First-principles data

Within DFT-r2SCAN, MnPbO3 (R-3) is found to have a D_calc of 6.528 g/cm3, a mean distance to the closest neighbouring atom of 1.953 angstrom, a unit-cell parameter a of 4.996 angstrom, a c-axis length of 21.90 angstrom and a mean Pb-site bond distance (CN = 6) of 2.778 angstrom. In the lab, CuAlS2 (chalcopyrite, I-42d) shows a density of 3.47 g/cm³. CuAlS2 (P63/mmc) was studied in DFT-r2SCAN, where its D_calc equals 3.470 g/cm3, its mean distance to the closest neighbouring atom equals 2.202 angstrom, its unit-cell parameter a equals 3.538 angstrom, its c-axis length equals 13.66 angstrom and its mean S-site bond distance (CN = 4) equals 2.342 angstrom.